Crystal	Symmetry	System	Functional	Remark	Result
bare GaSb(110) slab	-	etch step *SbH + HBr(g) → Br (on 1 Ga) + *SbH-H (HBr splitting its H-Br bond; once the site has reacted with 1 HBr), simulation cell of 1.58 nm²	transition-state theory on rev-vdW-DF2//r2SCAN+rVV10	not checked against measurements; a barrierless path may exist	decadic logarithm of the barrier-crossing frequency per vacant site in s⁻¹ from the gas at 1 Torr and 250 °C 4.1; decadic logarithm of the barrier-crossing frequency per vacant site in s⁻¹ from the gas at 1 Torr and 600 °C 3.7; base-10 logarithm of the first-order rate constant in s⁻¹ for reaction of the adsorbed reactant at 25 °C 3.4; base-10 logarithm of the first-order rate constant in s⁻¹ for reaction of the adsorbed reactant at 250 °C 7.5; base-10 logarithm of the first-order rate constant in s⁻¹ for reaction of the adsorbed reactant at 600 °C 9.8
amorphous ternary oxide containing indium and zinc in a mole ratio of 1 to 1	-	Zn atom (bonded to 4 O at 1.86 to 2.22 Å), quenched structure 6, no defects	HSE06 on r2SCAN geometries	such values missed their lab check; a learned potential made the glass	⁶⁷Zn NMR quadrupolar coupling parameter C_Q 35.2 MHz
the reaction MoH2Cp2* → MoH2(Cp)* + (Cp)* on Mo(321) precovered with 1.8 (Cp) per nm²	-	1.67 nm² cell	r2SCAN+rVV10//rev-vdW-DF2	the same calculation in rev-vdW-DF2 missed its lab check on clean surfaces' barriers; an adsorbate's ring lies on the surface, and has nearly left its metal; an adsorbed state may be short-lived; it may split as it lands; the barrier may be far too high, as the path may not begin at the reactant's lowest pose	ETS − EIS, with the adsorbed reactant as initial state 0.51 eV
β-Si₃N₄(0001) with 6.0 NH₂ and 6.0 NH per nm² and a NH₂-for-Cl exchange density of 6.0 nm⁻²	-	one impact of a neutral 50 eV Ar atom, normally incident, aimed 0.08 Å from H at height 0.7 Å and 0.49 Å from N at depth 0.1 Å, substrate temperature 0 K, depths relative to the highest substrate atom, negative above it	r2SCAN molecular dynamics	one trajectory, not a mean	instantaneous separation r between the projectile and its nearest neighbour at 27.2 fs 1.61 Å; instantaneous separation r between the projectile and its nearest neighbour at 27.7 fs 1.62 Å; instantaneous separation r between the projectile and its nearest neighbour at 59.5 fs 2.09 Å; instantaneous separation r between the projectile and its nearest neighbour at 132.9 fs 2.28 Å; instantaneous separation r between the projectile and its nearest neighbour at 194.6 fs 2.47 Å; instantaneous separation r between the projectile and its nearest neighbour at 236 fs 3.88 Å
wurtzite gallium nitride	P6₃mc, hexagonal	Cd_Ga-V_Ga pair, spin state with total moment 2 μB for defect charge -2 and 1 μB for defect charge -3	HISS + one-dimensional multiphonon theory with HSE06 coupling	the pair isn't bound at some charges; such values missed their lab check badly, and real capture can be far faster	electron capture cross-section σn at 300 K via direct multiphonon emission, defect charge q = -2 before capture 1.8e-22 cm²
one Bi atom on free-standing monolayer 1T-ZrS2 with two S vacancies, one in each face and as close as they can be	-	-	rev-vdW-DF2 on r2SCAN+rVV10 geometries	the same calculation in r2SCAN+rVV10 missed its lab check; may not be converged; the empty opening is metastable	energy of the lowest-energy site referenced to the adatom on the pristine sheet -2.56 eV; saddle-point energy for permeation through the sheet, relative to an adatom on the pristine sheet -0.91 eV
m-zirconia	-	Ge_Zr-Nb_Zr pair, most stable configuration of each charge state	DFT-r2SCAN	the supercell may bias an open shell's anisotropy; not checked against measurements	P_min (q = -2, EF at VBM), lowest principal value of the elastic dipole tensor Pij (P > 0 for expansion) 3.7 eV; elastic dipole P_mid (intermediate eigenvalue, positive for outward expansion of the crystal), charge -2, EF = VBM 6.2 eV; most positive principal value of the elastic dipole tensor for charge state -2, Fermi level pinned at the VBM (positive for an expansive defect) 15.5 eV
rutile GeO2	P42/mnm	Cr on Ge's site, charge -1, spin 3/2, about D2h symmetry, nucleus: Ge with 6 O at 1.84 to 1.92 Å, 2.86 Å from the atom with the most spin, mean of 2 alike	DFT-HSE06	the isotropic part lacks core polarization	⁷³Ge Fermi contact hyperfine interaction -6.56 MHz; ⁷³Ge axial hyperfine parameter b (defined by A∥ = a + 2b) -0.17 MHz